NH3 adsorbed on bare NiAl(110), coverage 1.08 per nm², intact by RPBE => shortest bond from adsorbate N to surface Al 2.14 Å